{"compound": "BeHgZn3Te5", "space_group": "Imm2, No. 44", "method": "PET-OMAD-S (machine-learned potential)", "formation energy per atom [eV per atom]": -0.32}
{"compound": "GaAl2P3", "space_group": "P3m1, No. 156", "system": "uniaxial [0001] strain of +1.6%", "method": "LDA", "calculated band gap [eV]": 1.38}
{"compound": "La3Cu2Sn4", "space_group": "C2/m, No. 12", "system": "ε_biax = +2% in the (100) plane", "method": "r2SCAN+SOC", "average DOS within approximately ±0.2 eV of the Fermi level [states/eV per atom]": 0.420}
{"compound": "ordered Ba0.5Ca0.5Al2Se2Te2", "space_group": "C222, No. 21", "system": "uniaxial [010] strain of +1.5%", "method": "PBEsol", "electron effective mass [m0]": 0.40}